DFT results

Hf$_2$In$_3$Rh$_2$Sc in #40 by OFR2 → density of states within about 0.4 eV of the Fermi level 0.530 states/eV per atom
ordered Zr$_{0.25}$Ti$_{0.75}$Se$_3$ in #8 by HSE06+D3 → calculated band gap 0.78 eV
ordered CoGa$_{0.8}$Al$_{0.2}$ in #123, (110)-oriented surface, 8.0 Å thick film by HSEsol (remark: doubtful: it includes the strain energy of another functional's geometry) → surface energy 2.16 J/m2
Al$_2$Cu$_8$NiRu in #156, point defect Ru$_{Cu}^{0}$ (site 8 of 8), supercell size: 36 atoms by r²SCAN (remark: doubtful: the result may have an error that comes from the set-up or the analysis) → mean outward shift of the defect site's first shell of neighbours 0.014 Å